Simulation summary

r2SCAN predicts that a Zn atom (neighbours O at 2.04, 2.06, 2.14 and 2.25 Å; H at 1.80 Å; nearest metal Zn at 2.74 Å; 1.8 Å from the defect) at an O vacancy holding one H (charge +1; as H on metal; the missing O was bonded to 1 In and 3 Zn; nearest metals Zn at 1.9 Å, Zn at 2.0 Å, In at 2.0 Å, Zn at 2.8 Å and Zn at 3.3 Å) in amorphous InGaZnO4 (a-InGaZnO4) (remark: not checked against measurements; a learned potential made the glass; includes a lasting rearrangement of the glass; without the cell's charged background, about 0.2 eV higher per unit of positive charge; with the core hole its sign may differ) has an initial-state contribution to the Zn 1s binding energy shift from the average over Zn atoms in the defect-free film of 0.92 eV and a defect-induced initial-state shift in the Zn 1s binding energy of the same atom of 0.64 eV.